Calculated properties

Compound	Space group	Method	Volume [Å³/atom]
PdPtSn<sub>2</sub>	P2<sub>1</sub>/m	r²SCAN	19.4
Ba<sub>2</sub>CeYO<sub>5</sub>	Cmc2<sub>1</sub>	r2SCAN+U	17.8
TlAlOS	Pca2<sub>1</sub>	r2SCAN+rVV10	19.9
Cs<sub>3</sub>HgCd<sub>2</sub>Br<sub>9</sub>	P-3m1	r2SCAN+rVV10	33.5
Ti<sub>5</sub>In<sub>6</sub>	Immm	r²SCAN	20.1
Ti2W3Si4	P21/c	r²SCAN	14.7
Y2Ir2Ag	Immm	r²SCAN	20.7
Sc2Ni4AlGe3	P-4m2	r²SCAN	14.7
Cs<sub>3</sub>MoF<sub>6</sub>	Fm-3m	r2SCAN+U	22.7
AgAl<sub>7</sub>	R-3m	r²SCAN	16.1
K<sub>2</sub>InAlSe<sub>4</sub>	I-4	r2SCAN+rVV10	29.7
YPd7	Fm-3m	r²SCAN	16.0
Hf<sub>2</sub>Ni<sub>2</sub>InSb	I-42d	r²SCAN	18.7
Sr<sub>2</sub>La<sub>2</sub>CuMnO<sub>8</sub>	C2/m	r2SCAN+U	13.2
GdRe<sub>4</sub>Si<sub>2</sub>	Pnnm	r²SCAN	16.1
Sr<sub>2</sub>RhIr<sub>3</sub>Sn<sub>4</sub>	P-4m2	r²SCAN	22.2
Tl<sub>2</sub>HgNpBr<sub>8</sub>	P2/m	r2SCAN+U	38.7
TmNiGe<sub>2</sub>	Cmcm	r²SCAN	17.1
CaMnN2	Pnma	r²SCAN	12.7
Ti<sub>6</sub>MoFe<sub>5</sub>	Cmmm	r²SCAN	13.8
BaLaAgO3	P21/m	r²SCAN	20.4
TbDyO<sub>2</sub>(CN<sub>2</sub>)	P3m1	r²SCAN	14.0
Rh3Zn2Al	Cmmm	r²SCAN	13.2
Rb<sub>3</sub>Cu<sub>2</sub>F<sub>6</sub>	I4/mmm	r2SCAN+U	16.8
ScIn2Sn	P4/mmm	r²SCAN	23.2
BaCe<sub>2</sub>FeS<sub>5</sub>	I4/mcm	r²SCAN	23.7
Ca<sub>3</sub>CuAl<sub>4</sub>	Pmmn	r²SCAN	24.2
TaNb2VN	P4/mmm	r²SCAN	14.7
CaAg9Sn2	R-3m	r²SCAN	20.4
La<sub>4</sub>Sb<sub>3</sub>N<sub>2</sub>	C2/m	r2SCAN+rVV10	29.4
V<sub>3</sub>Rh<sub>2</sub>Ir	Ima2	r²SCAN	13.6
WO(AsO<sub>4</sub>)	C2/c	r2SCAN+U	13.1